{"formula": "Mn2CoSn", "sg": "F-43m", "xc": "DFT (r2SCAN)", "calculated band gap [eV]": 0.00}
{"formula": "Y2NiZn", "sg": "Fm-3m", "xc": "DFT-LDA", "remark": "doubtful: it includes the strain energy of another functional's geometry", "formation energy [eV per atom]": -0.27}
{"formula": "Co4Pt5Ni", "sg": "P4/mmm", "xc": "GAM", "density of states within about 0.2 eV of the Fermi level [states/eV per atom]": 1.128, "spin polarisation near the Fermi level [%]": -72.22, "largest spin moment on one atom [μB]": 2.099}
{"formula": "NaLiMnI3Br", "sg": "P1", "xc": "DFT (PBEsol)", "remark": "doubtful", "mean electron effective mass [electron masses]": 7.20}
{"formula": "w-boron nitride", "case": "substitutional As on the N site (As_N), 1 in 36", "xc": "SG4", "substitution energy [eV]": 9.70}
{"formula": "Mg2TiSiN4", "sg": "Pmn21", "xc": "r2SCAN+SOC", "calculated widest gap near the Fermi level [eV]": 3.156, "calculated gap between filled and empty levels [eV]": 3.156}
{"formula": "CdHg3Zn4S8", "sg": "P3m1", "case": "neutral missing Zn atom (v_Zn) (site 4 of 4), 48-atom cell", "xc": "hybrid DFT (HSE06)", "remark": "doubtful: the run may have ended in a false, metastable or unconverged electronic or spin state", "calculated widest gap near the Fermi level [eV]": 1.071, "net spin moment of the cell [μB]": 0.000, "largest spin moment on one atom [μB]": 0.060}
{"formula": "tetragonal dichromium boride", "case": "substitutional Cl on the B site (Cl_B), 12.5% Cl", "xc": "DFT (PBEsol)", "density of states within about 0.4 eV of the Fermi level [states/eV per atom]": 0.854}
{"formula": "Ca2Cu4SiGe", "sg": "P-3m1", "xc": "DFT (r2SCAN)", "density of states within about 0.4 eV of the Fermi level [states/eV per atom]": 0.346}
{"formula": "UAs", "sg": "Pm-3m", "case": "(110) surface, 9.8 Å film", "xc": "hybrid DFT (HSE06)", "remark": "doubtful: the result may have an error that comes from the set-up or the analysis", "largest spin moment on one atom [μB]": 2.494}
{"formula": "LaIrGe", "case": "thin film exposing the (001) face, about 10 Å thick (on the ordered crystal's own axes), with Y for the outermost La", "xc": "DFT-LDA", "density of states within about 0.2 eV of the Fermi level [states/eV per atom]": 0.497}
{"formula": "(100)-oriented Cu2NiAsS4 surface", "sg": "I-42m", "case": "10.4 Å film", "xc": "HISS", "remark": "doubtful", "electron affinity [eV]": 5.36}
{"formula": "HfCo2P2", "sg": "P-3m1", "xc": "DFT (PBEsol)", "remark": "without LO-TO splitting", "highest zone-center phonon frequency [cm⁻¹]": 420}
{"formula": "HfTi2V2N5", "sg": "I4/mmm", "xc": "DFT-LDA", "density of states within about 0.2 eV of the Fermi level [states/eV per atom]": 0.558}
{"formula": "2H-tantalum(IV) sulfide", "sg": "P63/mmc", "case": "substitutional Bi on the Ta site (Bi_Ta), 25% Bi", "xc": "optB88-vdW", "density of states within about 0.4 eV of the Fermi level [states/eV per atom]": 0.675}
{"formula": "(001)-oriented Ca3InN3 surface", "sg": "Cmcm", "case": "7.5 Å film", "xc": "SevenNet-l3i5 (machine-learned potential)", "surface energy [J/m²]": 0.52}
{"formula": "Mg5PdZn2", "sg": "Fmmm", "xc": "DFT-LDA", "density of states within about 0.4 eV of the Fermi level [states/eV per atom]": 0.303}
{"formula": "NiAu3As8", "sg": "R-3", "case": "neutral missing As atom (v_As) (next to 1 As, 2 Au and 1 Ni), 24-atom cell, from the pure elements", "xc": "DFT (r2SCAN)", "formation energy [eV]": 1.33}
{"formula": "SrMgSe2", "sg": "R-3m", "xc": "DFT (r2SCAN)", "calculated band gap [eV]": 2.81}
{"formula": "Ti4GaC2S", "sg": "P-6m2", "case": "substitutional Hg on the Ga site (Hg_Ga), 1 in 4", "xc": "TASK", "density of states within about 0.4 eV of the Fermi level [states/eV per atom]": 0.332}
{"formula": "CsLaPbF6", "sg": "P3", "case": "neutral F interstitial (F_i), 27-atom cell", "xc": "DFT (PBEsol)", "calculated widest gap near the Fermi level [eV]": 4.428, "calculated gap between filled and empty levels [eV]": 0.290}
{"formula": "(11-20)-oriented LaNiSb surface", "sg": "P63/mmc", "case": "10.9 Å film", "xc": "DFT (PBEsol)", "calculated band gap [eV]": 0.00}
{"formula": "NiAgCu2", "sg": "I4/mmm", "case": "neutral missing Cu atom (v_Cu), 32-atom cell", "xc": "DFT (r2SCAN)", "mean outward shift of the defect site's first shell of neighbours [Å]": -0.010, "largest shift of a host atom [Å]": 0.123}
{"formula": "Ag2Cu3NiSn2", "sg": "Pm", "xc": "r2SCAN+rVV10", "density of states within about 0.4 eV of the Fermi level [states/eV per atom]": 0.351}
{"formula": "NiZnAs", "sg": "F-43m", "case": "substitutional Pd on the Ni site (Pd_Ni), 1 in 8", "xc": "DFT (r2SCAN)", "substitution energy [eV]": -0.08}
{"formula": "Ti3GeN2", "sg": "P63/mmc", "case": "neutral Ge vacancy, 48-atom cell, from the pure elements", "xc": "DFT (PBEsol)", "formation energy [eV]": 2.14}
{"formula": "NbWS2Se2", "sg": "Cm", "case": "neutral Cu in an interstitial position (Cu_i), 24-atom cell, from the pure elements", "xc": "DFT-LDA", "remark": "doubtful: it includes the strain energy of another functional's geometry", "formation energy [eV]": -0.21}
{"formula": "ordered In0.75Al0.25N", "sg": "Amm2", "case": "neutral missing N atom (v_N) (next to 2 Al and 2 In), 32-atom cell, from the pure elements", "xc": "AM05", "remark": "doubtful: it includes the strain energy of another functional's geometry", "formation energy [eV]": 2.80}
{"formula": "Hf5Mn4Ga", "sg": "P4/mmm", "xc": "DFT (PBEsol)", "density of states within about 0.2 eV of the Fermi level [states/eV per atom]": 0.932, "spin polarisation near the Fermi level [%]": -39.70, "shear modulus (Hill average) [GPa]": 63.59, "Young's modulus (Hill average) [GPa]": 168.4, "elastic constant C11 [GPa]": 276.8, "elastic constant C12 [GPa]": 97.23}
{"formula": "YRuIn3", "sg": "Pm-3m", "xc": "DFT (PBEsol)", "density of states within about 0.4 eV of the Fermi level [states/eV per atom]": 0.439}
{"formula": "CaH4SeO6", "sg": "C2/c", "xc": "DFT (PBEsol)", "median energy of the optical transitions [eV]": 9.906}
{"formula": "(001)-oriented HfZrCuSi4 surface", "sg": "Cmcm", "case": "9.1 Å film", "xc": "hybrid DFT (HSE06)", "density of states within about 0.2 eV of the Fermi level [states/eV per atom]": 0.345}